Simulation summary

1. cyclo[CH2CHCHCHCHCH] adsorbed on Mo/N-terminated β-Mo2N(001): rev-vdW-DF2 d(C_ads–Mo_surf), shortest 2.23 angstrom, d(H_ads–Mo_surf), shortest 1.99 angstrom, longest carbon-carbon bond length in the adsorbate 1.52 angstrom, adsorbate C–H bond length 1.15 angstrom
2. CH₂CCHC(CH₂)O on the (111) surface of molybdenum: rev-vdW-DF2 d(C_ads–Mo_surf), shortest 2.21 angstrom, d(O_ads–Mo_surf), shortest 2.12 angstrom, longest carbon-carbon bond length in the adsorbate 1.46 angstrom, adsorbate C–O bond length 1.36 angstrom